According to CCSD(T)//ωB97X-D3(BJ), the dissociative (e,2e) reaction of gas-phase TiHF leading to neutral TiH and the F⁺ ion (remark: not checked against measurements) has a thermodynamic energy threshold E_thr at 0 K of 23.81 eV.